single sodium adatom on the clean tantalum-terminated (0001) surface of θ-TaN | r2SCAN+rVV10 (remark: this method missed its lab check on metal adatoms; the program warned about an electronic state; the slab's magnetism may be an artefact) | E_ads (vs. isolated atom, negative = bound) -2.586 eV
single Zr adatom on a MoSe2 monolayer | HSE06+D3(BJ)//r2SCAN+rVV10 (remark: the same calculation in r2SCAN+rVV10 missed its lab check on metal adatoms; the adatom is metastable, as it's lower once it enters or rearranges the surface) | E_ads (vs. isolated atom, negative = bound) -2.708 eV
adsorbed Co monomer on a pseudomorphic Ti double layer on Ta(110) | r2SCAN+rVV10 (remark: this method missed its lab check on metal adatoms; functionals disagree on its spin; the added element's arrangement is assumed) | E_ads (vs. isolated atom, negative = bound) -4.446 eV
lone Ni ad-atom directly on RuO2(110), with no layer in between | r2SCAN+rVV10 (remark: this method missed its lab check on metal adatoms; the slab's magnetism may be an artefact) | E_ads (vs. isolated atom, negative = bound) -3.378 eV
lone Fe ad-atom directly on MgO(100), with no layer in between | HSE06+D3(BJ)//r2SCAN+rVV10 (remark: the same calculation in r2SCAN+rVV10 missed its lab check on metal adatoms) | E_ads (vs. isolated atom, negative = bound) -1.441 eV
isolated P adatom on Al(100) | RPBE (remark: not checked against measurements) | E_ads (vs. isolated atom, negative = bound) -4.202 eV
one Pt adatom on strained Cu(110) (εxx = εyy = +3%) | r2SCAN+rVV10 (remark: this method missed its lab check on metal adatoms; the adatom is metastable, as it's lower once it enters or rearranges the surface) | E_ads (vs. isolated atom, negative = bound) -5.842 eV
one W adatom on strained Ag(111) (εxx = εyy = +1.5%) | RPBE (remark: the same calculation in r2SCAN+rVV10 missed its lab check on metal adatoms) | E_ads (vs. isolated atom, negative = bound) -1.884 eV
single Ti adatom on single-layer WSe2 with its in-plane lattice constant expanded by 3% in both directions | HSE06+D3(BJ)//r2SCAN+rVV10 (remark: the same calculation in r2SCAN+rVV10 missed its lab check on metal adatoms) | E_ads (vs. isolated atom, negative = bound) -1.748 eV
lone In ad-atom directly on TiC(100), with no layer in between | r2SCAN+rVV10 (remark: this method missed its lab check on metal adatoms) | E_ads (vs. isolated atom, negative = bound) -2.315 eV
a single Y adatom on Pd(111) | r2SCAN+rVV10 (remark: this method missed its lab check on metal adatoms; the slab's magnetism may be an artefact) | E_ads (vs. isolated atom, negative = bound) -6.865 eV
a single Sb adatom on Si(100)-(2×1), with one Cl on each dimer atom | r2SCAN+rVV10 (remark: not checked against measurements; the adatom is metastable, as it's lower once it enters or rearranges the surface) | E_ads (vs. isolated atom, negative = bound) -0.154 eV
isolated Au adatom on Re(0001) | DFT (PBEsol) (remark: the same calculation in r2SCAN+rVV10 missed its lab check on metal adatoms) | E_ads (vs. isolated atom, negative = bound) -3.834 eV
single V atom adsorbed on 4H-SiC(0001) whose top-layer Si atoms each carry one H | rev-vdW-DF2 (remark: the same calculation in r2SCAN+rVV10 missed its lab check on metal adatoms) | E_ads (vs. isolated atom, negative = bound) -1.306 eV
lone Mn ad-atom directly on InP(110), with no layer in between | r2SCAN+rVV10 (remark: this method missed its lab check on metal adatoms; the adatom is metastable, as it's lower once it enters or rearranges the surface) | E_ads (vs. isolated atom, negative = bound) -2.500 eV
a single Co adatom on Pt(111) with a quarter monolayer of N | r2SCAN+rVV10 (remark: this method missed its lab check on metal adatoms; the program warned about an electronic state; the added element's arrangement is assumed) | E_ads (vs. isolated atom, negative = bound) -3.919 eV
adsorbed Al monomer on compressively strained Mo(110) (3%, biaxial) | RPBE (remark: the same calculation in r2SCAN+rVV10 missed its lab check on metal adatoms) | E_ads (vs. isolated atom, negative = bound) -3.476 eV
single Mo adatom on single-layer WS2 with its in-plane lattice constant expanded by 1.5% in both directions | HSE06+D3(BJ)//r2SCAN+rVV10 (remark: the same calculation in r2SCAN+rVV10 missed its lab check on metal adatoms; the adatom is metastable, as it's lower once it enters or rearranges the surface; functionals disagree on its spin) | E_ads (vs. isolated atom, negative = bound) -1.065 eV
isolated Zr adatom on Ti(0001) | RPBE (remark: the same calculation in r2SCAN+rVV10 missed its lab check on metal adatoms) | E_ads (vs. isolated atom, negative = bound) -4.985 eV
isolated Si adatom on Rh(110) | DFT (PBEsol) (remark: not checked against measurements) | E_ads (vs. isolated atom, negative = bound) -7.071 eV
a single Pb adatom on monolayer 1T-SnS2 | HSE06+D3(BJ)//r2SCAN+rVV10 (remark: the same calculation in r2SCAN+rVV10 missed its lab check on metal adatoms) | E_ads (vs. isolated atom, negative = bound) -2.528 eV
lone Ag ad-atom directly on TaC(100), with no layer in between | RPBE (remark: the same calculation in r2SCAN+rVV10 missed its lab check on metal adatoms) | E_ads (vs. isolated atom, negative = bound) -1.157 eV
isolated Na adatom on W(110) | DFT (PBEsol) (remark: the same calculation in r2SCAN+rVV10 missed its lab check on metal adatoms) | E_ads (vs. isolated atom, negative = bound) -2.294 eV
isolated Hf adatom on Nb(110) | r2SCAN+rVV10 (remark: this method missed its lab check on metal adatoms) | E_ads (vs. isolated atom, negative = bound) -5.622 eV